Task: estimate the r2SCAN+U result for namansilite (NaMnSi$_2$O$_6$).
Answer: avg. Bader charge (Na) 0.89 e, avg. Bader charge (Mn) 1.92 e, avg. Bader charge (Si) 3.33 e and avg. Bader charge (O) -1.58 e